| crystal | case | functional | remark | segregation energy from a substitutional site in bulk Ru (negative if bound) [eV] |
|---|---|---|---|---|
| P at the (10-13)[1-210] symmetric tilt grain boundary of hcp Ru | solute on the most highly compressed Ru site, 0.67 nm² of boundary per solute atom | r2SCAN meta-GGA | this method missed its lab check | -0.43 |